{"formula": "Au1 Cu2 Ge1 Te4", "sg": "Aem2", "xc": "r2SCAN", "calculated density [g/cm³]": 6.866, "avg. NN distance r_NN [Å]": 2.580, "length of lattice vector a [Å]": 8.462, "b [Å]": 8.473, "length of lattice vector c [Å]": 12.24}
{"formula": "Ir8Li3ZnGe4", "sg": "I4/mmm", "xc": "LDA", "remark": "doubtful: it includes the strain energy of another functional's geometry", "formation energy from the elements [eV per atom]": -0.26}
{"formula": "inverse Heusler Ti2FeGa", "sg": "F-43m", "case": "+2.4% uniaxial strain along [111]", "xc": "TM", "density of electronic states g(E) within roughly 0.2 eV on either side of the Fermi level [states/eV per atom]": 1.656, "avg. Fermi velocity v_F [10⁵ m/s]": 1.439, "strain energy per atom [meV atom⁻¹]": 3.467, "σ (uniaxial, tension positive) [GPa]": 3.120}
{"formula": "C2 Mo2 N3 Ti3", "sg": "R3m", "case": "P = 4 GPa", "xc": "PBEsol", "calculated energy band gap [eV]": 0.00}
{"formula": "Na3 O4 P1", "sg": "Pnma", "xc": "r2SCAN", "CBM effective mass [m_0]": 0.53}
{"formula": "C5H8Te3", "sg": "C2/c", "case": "P = 2 GPa", "xc": "rVV10", "calculated energy band gap [eV]": 0.59}
{"formula": "Cs1 K1 P2 Zn2", "sg": "P-3m1", "xc": "PBEsol", "remark": "without LO-TO splitting", "ω_max(Γ) [1/cm]": 321}
{"formula": "Mn1 Pt1 Rh1 Ta1", "sg": "I-4m2", "xc": "HSE06", "volume [Å3/atom]": 15.3}
{"formula": "GeGa2Te4", "sg": "R-3m", "xc": "HSE06", "calculated energy band gap [eV]": 0.00}
{"formula": "Co2 Fe2 Ni2 Pt1", "sg": "C2/m", "xc": "PBEsol", "average Co-site bond length (12 nearest neighbors) [Å]": 2.524}
{"formula": "Pd1 Rh4 Si2", "sg": "R-3m", "xc": "LDA+SOC", "calculated energy band gap [eV]": 0.00}
{"formula": "HgZn3S3Te", "sg": "R3m", "case": "-1.6% biaxial strain in the (0001) plane", "xc": "Stillinger-Weber (force field)", "volume [Å3/atom]": 22.9}